Computed values

When La₄Ru (I4₁/amd) is calculated with the RPA on a reaction (on r2SCAN's orbitals), the RPA energy of decomposition with release of solid lanthanum is 0.08 eV per La atom.